Computed values

crystal	system	functional	remark	s-projected atomic spin population (PAW sphere) [electrons]	n_p↑ − n_p↓ within the atomic PAW sphere [electrons]	spin-up minus spin-down d occupation in the atom's PAW sphere [electrons]
amorphous InGaZnO₄ quenched at 270 K/ps	Ga atom (neighbours O at 1.82, 1.85, 1.86 and 1.91 Å; nearest metal In at 3.04 Å; 2.4 Å from the defect) at interstitial H (charge 0; as H on metal; nearest metals Zn at 1.7 Å, Ga at 2.4 Å, Zn at 2.5 Å, Ga at 2.8 Å and In at 3.0 Å)	r2SCAN	a learned potential made the glass; the structure isn't a minimum in HSE06; this form is never the stable one in HSE06	-0.003	-0.003	0.002